{"formula": "In2AlBN4", "sg": "Cm", "xc": "DFT (PBEsol)", "average electron effective mass [m_e]": 0.16}
{"formula": "magnesium metastannate (MgSnO3)", "sg": "R3m", "xc": "vdW-DF-cx", "average electron effective mass [m_e]": 0.18}
{"formula": "InSc2AlN4", "sg": "I-4m2", "xc": "DFT (LDA)", "average electron effective mass [m_e]": 0.47}
{"formula": "SrTiO3", "sg": "P63/mmc", "case": "+1.2% biaxial strain in the (0001) plane", "measured": "SrTiO3 (phase not stated): electron mass = 5.1 m_e (7.5e+19 carriers per cm³, 4.2 K, density-of-states, all ellipsoids, n-type hydrogen-reduced, magnetic susceptibility)", "xc": "DFT (PBEsol)", "average electron effective mass [m_e]": 0.62}
{"formula": "AlB3N4", "sg": "Pmm2", "case": "at p = 3 GPa", "xc": "PBE+D3(BJ)", "average electron effective mass [m_e]": 0.69}
{"formula": "defect chalcopyrite mercury gallium selenide", "sg": "I-4", "xc": "DFT (PBEsol)", "average electron effective mass [m_e]": 0.10}
{"formula": "scandium niobate (ScNbO4)", "sg": "P-4m2", "xc": "TPSS", "remark": "doubtful", "average electron effective mass [m_e]": 0.60}
{"formula": "ordered Sn0.5Si0.5O2", "sg": "P-42_1m", "case": "constrained to the SnGeO4 lattice", "xc": "GLLB-SC", "average electron effective mass [m_e]": 0.28}
{"formula": "Cs2AgYCl6", "sg": "P4/mmm", "xc": "SCAN", "average electron effective mass [m_e]": 0.71}
{"formula": "ordered Zr0.5Ti0.5O2", "sg": "P2/c", "xc": "DFT (r2SCAN)", "average electron effective mass [m_e]": 0.76}
{"formula": "ordered GaTe0.5Se0.5", "sg": "P-6m2", "case": "P-6m2 configuration, 5% heteroatomic pairs", "xc": "PBE+D3(BJ)", "remark": "doubtful", "average electron effective mass [m_e]": 0.09}
{"formula": "La2GaAlO6", "sg": "P4/mmm", "case": "at 7.5 GPa", "xc": "DFT (PBEsol)", "average electron effective mass [m_e]": 0.51}
{"formula": "ordered In0.75Ga0.25P", "sg": "P3m1", "xc": "DFT (PBEsol)", "average electron effective mass [m_e]": 0.07}
{"formula": "InScO3", "sg": "R3c", "case": "at 5 GPa", "xc": "DFT (LDA)", "average electron effective mass [m_e]": 0.40}
{"formula": "zirconium silicate (ZrSiO4)", "sg": "Cmmm", "case": "at p = 6 GPa", "xc": "DFT (PBE)", "average electron effective mass [m_e]": 0.59}
{"formula": "ordered AlAs0.5Sb0.5", "sg": "R3m", "xc": "RPBE", "average electron effective mass [m_e]": 0.09}
{"formula": "Ga6PAs5", "sg": "P3m1", "xc": "DFT (LDA)", "average electron effective mass [m_e]": 0.05}
{"formula": "ordered MgSn0.5Si0.5N2", "sg": "I-4", "case": "(001) in-plane biaxial strain of +1%", "xc": "DFT (PBEsol)", "average electron effective mass [m_e]": 0.25}
{"formula": "lithium iodide (LiI)", "sg": "P6_3mc", "case": "(0001) in-plane biaxial strain of -0.75%", "xc": "PBE+D3", "average electron effective mass [m_e]": 0.34}
{"formula": "lithium tantalate (LiTaO3)", "sg": "R-3c", "case": "under biaxial strain of +4.5% in the (0001) plane, other dimensions fixed", "xc": "DFT (r2SCAN)", "remark": "doubtful", "average electron effective mass [m_e]": 0.60}
{"formula": "ordered PbZr0.5Ti0.5O3", "sg": "Amm2", "xc": "PBE+U", "average electron effective mass [m_e]": 0.31}
{"formula": "Y2AlN3", "sg": "P-3m1", "case": "at 8 GPa", "xc": "DFT (LDA)", "remark": "doubtful: the gap is so narrow that the bands may be inverted", "average electron effective mass [m_e]": 0.24}
{"formula": "ScGaAl4N6", "sg": "Cm", "xc": "DFT (PBE)", "average electron effective mass [m_e]": 0.30}
{"formula": "MgSO4", "sg": "Cmcm", "case": "-2.25% uniaxial strain along [010], other dimensions held", "xc": "DFT (r2SCAN)", "average electron effective mass [m_e]": 0.50}